Simulation summary

At the HSE06 level, Ta4Ir5Bi5 (I-4) (remark: doubtful: two programs disagree under PBEsol) shows a computed direct band gap of 1.782 eV.